DFT results

rhombohedral NbS₂ (niobium disulphide) (space group #166), 2D sheet, N = 2 layers by r2SCAN+rVV10 => density of states within about 0.2 eV of the Fermi energy 0.559 states/eV per atom
tetragonal Ca₂CuO₂Cl₂ (calcium copper oxychloride) (space group #139) by AM05 => density of states within about 0.2 eV of the Fermi energy 0.124 states/eV per atom